α-cristobalite SiO2(101) with 4.9 single silanols per nm², Br atom (in a molecule with no bond to the surface; bonded to 3 F) of intact adsorbed BrF3, coverage 0.61 per nm²
functional: r²SCAN on r²SCAN+rVV10 geometries
remark: less sure, as electrons probably drifted into a level that the hole pulls down
QTAIM charge of Br in the presence of the core hole, including the hole's charge: 1.64 e
core-hole-induced increase in the adsorbate's Bader electron count (overestimates CT): 0.34